Within MACE-MPA-0 (machine-learned potential), chalcopyrite CdGeAs2 (I-42d, no. 122) (under biaxial strain of +0.75% in the (001) plane) is found to have an E_strain of 0.577 meV/atom and a mean in-plane normal stress in the tension-positive convention of 0.469 GPa.

ZrSi2O6 (C222, no. 21) (at a pressure of 2 GPa) was studied in SevenNet-l3i5 (machine-learned potential), where its average volume per atom equals 17.2 Å3/atom.